Calculated properties

Crystal, Symmetry, System, Theory, Remark, Substitution energy E_sub [eV]
Fe2CoGe, F-43m, "Zr substituting for Co, 1 in 8", OFR2, doubtful: it includes the strain energy of another functional's geometry, 1.08
iron trigallide (FeGa3), P42/mnm, "substitutional In on the Ga site (In_Ga) (3-fold site), on 1 of 24 sublattice sites", PET-OMat-S (machine-learned potential), -, 0.54
B3P2Sb, Imm2, "Ga substituting for B (next to 3 P and 1 Sb), 1 in 27", DFT (r2SCAN), -, 1.05
RuPdGa2, Fm-3m, "substitutional Co on the Ru site (Co_Ru), on 1 of 8 sublattice sites", DFT (r2SCAN), -, 0.56
AlB2-type tantalum diboride, -, "substitutional Ti on the Ta site (Ti_Ta), on 1 of 8 sublattice sites", TM, -, -1.47
chalcopyrite CuBSe2, I-42d, "Fe substituting for Cu, 1 in 8", DFT (PBEsol), -, 1.11
Al6C3N2, R-3m, "substitutional Re on the Al site (Re_Al) (next to 1 N), on 1 of 24 sublattice sites", DFT (PBEsol), -, 3.90
HfAu2In, Fm-3m, "substitutional Pb on the In site (Pb_In), on 1 of 8 sublattice sites", PET-OMat-S (machine-learned potential), -, 1.08
cubic Laves phase TaCr2, -, "substitutional Cu on the Ta site (Cu_Ta), on 1 of 8 sublattice sites", MS1, doubtful: it includes the strain energy of another functional's geometry, 1.17
ScZr12Zn3, P4/mmm, "Hf substituting for Zr (site 3 of 5), 1 in 24", DFT (r2SCAN), -, 0.13
CuAlSTe, I212121, "As substituting for S, 1 in 8", DFT (PBEsol), -, 1.64
ordered Ga0.8Al0.2Sb, I-4m2, "substitutional Se on the Sb site (Se_Sb) (site 1 of 3), on 1 of 15 sublattice sites", DFT-LDA, doubtful: it includes the strain energy of another functional's geometry, -0.05